{"formula": "V2MnBr6", "sg": "No. 12", "xc": "r2SCAN+U+rVV10", "computed monolayer energy gap [eV]": 2.92, "computed minimum vertical band gap of the free-standing layer [eV]": 2.92}
{"formula": "InF", "sg": "No. 57", "xc": "HSE", "computed monolayer energy gap [eV]": 2.26}
{"formula": "V2NiSe4", "sg": "No. 164", "xc": "HSE", "computed monolayer energy gap [eV]": 1.33}
{"formula": "ordered PtTe0.5Se1.5", "sg": "No. 12", "xc": "r2SCAN+rVV10", "computed monolayer energy gap [eV]": 1.03, "computed minimum vertical band gap of the free-standing layer [eV]": 1.09, "computed SOC-included band gap Eg of the monolayer [eV]": 0.90}
{"formula": "InOBr", "sg": "No. 59", "xc": "HSE", "computed monolayer energy gap [eV]": 3.71}
{"formula": "CdSnSCl2", "sg": "Cmcm", "xc": "r2SCAN+rVV10", "computed monolayer energy gap [eV]": 3.39, "computed SOC-included band gap Eg of the monolayer [eV]": 3.38}
{"formula": "KN2SO2F5", "sg": "No. 11", "xc": "HSE", "computed monolayer energy gap [eV]": 5.50}
{"formula": "MnO2H2", "sg": "No. 164", "xc": "HSE", "computed monolayer energy gap [eV]": 2.58}
{"formula": "C14H14MnN2O5S2", "sg": "No. 15", "xc": "HSE", "computed monolayer energy gap [eV]": 3.56}
{"formula": "Pr2GeBrCl", "sg": "P3m1", "xc": "HSE", "remark": "4f levels left out", "computed monolayer energy gap [eV]": 0.54}
{"formula": "V3OI7", "sg": "No. 156", "xc": "HSE", "computed monolayer energy gap [eV]": 1.26}
{"formula": "VGaSe3", "sg": "No. 11", "xc": "HSE", "computed monolayer energy gap [eV]": 1.51}
{"formula": "Tl2LiAsS4", "sg": "No. 70", "xc": "HSE", "computed monolayer energy gap [eV]": 3.05}
{"formula": "NpBr3", "sg": "No. 63", "xc": "r2SCAN+rVV10", "computed monolayer energy gap [eV]": 1.78, "computed minimum vertical band gap of the free-standing layer [eV]": 1.81, "computed SOC-included band gap Eg of the monolayer [eV]": 1.64}
{"formula": "Ca3Cu2Ge2P4", "sg": "P-3m1", "xc": "r2SCAN+rVV10", "computed monolayer energy gap [eV]": 0.00}
{"formula": "Ag6Te2Se", "sg": "No. 15", "xc": "HSE", "computed monolayer energy gap [eV]": 0.49}
{"formula": "HAsTeO5", "sg": "No. 14", "xc": "HSE", "computed monolayer energy gap [eV]": 5.11}
{"formula": "YOI", "sg": "No. 129", "xc": "r2SCAN+rVV10", "computed monolayer energy gap [eV]": 3.97, "computed minimum vertical band gap of the free-standing layer [eV]": 4.49, "computed SOC-included band gap Eg of the monolayer [eV]": 3.83}
{"formula": "ZrTeS4", "sg": "No. 10", "xc": "HSE", "computed monolayer energy gap [eV]": 1.80}
{"formula": "LaTe2S", "sg": "No. 63", "xc": "r2SCAN+rVV10", "computed monolayer energy gap [eV]": 0.00}
{"formula": "AcPbO2Br", "sg": "No. 107", "xc": "r2SCAN+rVV10", "computed monolayer energy gap [eV]": 3.07, "computed minimum vertical band gap of the free-standing layer [eV]": 3.40}
{"formula": "TiPdSe2", "sg": "No. 12", "xc": "HSE", "computed monolayer energy gap [eV]": 1.22}
{"formula": "PdNb2Se2S4", "sg": "No. 12", "xc": "r2SCAN+rVV10", "computed monolayer energy gap [eV]": 0.00}
{"formula": "SnPd5Se2", "sg": "No. 139", "xc": "r2SCAN+rVV10", "computed monolayer energy gap [eV]": 0.00}